First-principles data

PBEsol gives the (11-20) surface of RbLiHgF6 (space group P312) (5.4 Å film) (remark: doubtful: the reference from which the result counts may be unsound) a surface energy of 0.16 J/m².